Calculated properties

Crystal & Space group & System & Theory & d_max from Cl to its first coordination shell [angstrom] & out-of-plane strain normal to (001) [%] \\
\hline
InRb2CsBr3Cl & Pm, monoclinic & (001) biaxial strain, ε = +1.6% & r²SCAN & 3.579 & -2.159 \\
ThSe2Cl2 & C2/m & -1.5% biaxial strain in the (001) plane & r2SCAN+D3(BJ) & 2.813 & 1.157 \\